adsorbed N2 on Ir(211) with preadsorbed F at 11.0 atoms/nm², 1.09 nm² cell | rev-vdW-DF2 (remark: the layer rearranges into a higher form than its reference, and a lower one may exist) | closest N(ads)–Ir(surf) contact: 1.99 Å | N–N bond length in the adsorbate: 1.11 Å